Calculated properties

When TiMg3SrN4 (space group Cm) is calculated with r2SCAN meta-GGA, the quadrupole coupling size (Ti) is 25.5 MHz and the highest NQR line (Ti) is 5.29 MHz.
We ran r2SCAN meta-GGA on MgLa6Si2 (space group Immm) and found that its energy of formation is -0.41 eV/atom.
When NbTi2HfC4 (space group P2/m) is calculated with r2SCAN meta-GGA, the reflectance (450 nm) is 45 %, the reflectance (550 nm) is 44 %, the reflectance (633 nm) is 42 % and the reflectance (650 nm) is 41 %.
When CoSm2Ge2 (space group C2/m) is calculated with r2SCAN meta-GGA, the elastic constant (C46) is 3.2 GPa.
We ran r2SCAN+rVV10 on Pd3MgBa2Sb4 (space group P-4m2) and found that its mean Bader basin volume (Ba) is 26.4 Å³, its mean Bader basin volume (Mg) is 7.1 Å³, its mean Bader basin volume (Pd) is 23.1 Å³ and its mean Bader basin volume (Sb) is 30.3 Å³.
We ran r2SCAN meta-GGA on ordered AlAs0.5P0.5 (space group P-4m2) and found that its field gradient Vzz (Al) is -0.17 ×10²¹ V/m², its field gradient's asymmetry (Al) is 0.83, its quadrupole coupling size (Al) is 0.603 MHz, its highest NQR line (Al) is 0.164 MHz, its field gradient Vzz (As) is 1.40 ×10²¹ V/m² and its field gradient's asymmetry (As) is 0.00.
We ran r2SCAN meta-GGA on Cd2GeAs4 (space group Pnma) and found that its mean electron mass is 0.16 m_e.
We ran r2SCAN shifted to the HSE06 gap+SOC on CuTlPS3 (space group P2_1/c) and found that its calculated onset above band gap is 0.26 eV, its onset of direct absorption at 10 per μm is 3.36 eV, its direct absorption at 589 nm is 0.00 per μm and its efficiency of an ideal solar cell 0.5 μm thick by direct absorption is 5.2 %.